DFT results

W_In with added H near the a-Al2O3/a-In3GaZn2O8 interface, 0.3 Å into the a-In3GaZn2O8 from interface 1 by HISS (remark: one site in one model; the glass itself may hold the carrier; the same calculation in HSE06 missed its lab check) -> +4/+2 trap level above the valence band edge of amorphous In3GaZn2O8 2.90 eV
V_O near the a-HfO2/a-In3GaZn2O8 interface, 0.5 Å into the a-In3GaZn2O8 from interface 1 by HISS (remark: one site in one model; the glass itself may hold the carrier; a lower structure may be missing; the same calculation in HSE06 missed its lab check) -> +2/0 trap level above the valence band edge of amorphous In3GaZn2O8 2.32 eV